Simulation summary

crystal, case, theory, remark, initial-state O 1s binding-energy shift (relative to its element's mean in the defect-free film) [eV], initial-state O 1s binding-energy shift (relative to the same atom without the defect) [eV]
low-density a-InGaZnO4 (ρ = 5.24 g/cm³), "O atom (neighbours Ga at 1.78 Å (which has 4 O), Ga at 1.89 Å (4 O), Zn at 1.93 Å (4 O); 3.51 Å from the defect) at an O vacancy holding one H (charge -1; as H on metal; the missing O was bonded to 2 In and 1 Zn; nearest metals In at 1.6 Å, In at 1.8 Å, Zn at 2.2 Å, Zn at 2.6 Å and In at 3.4 Å)", r²SCAN, "not checked against measurements; a learned potential made the glass; metals trap two of the electrons, and in HSE06 such forms are almost never as stable as charge +1; without the cell's charged background, about 0.2 eV higher per unit of positive charge; with the core hole its sign may differ", -0.41, -0.69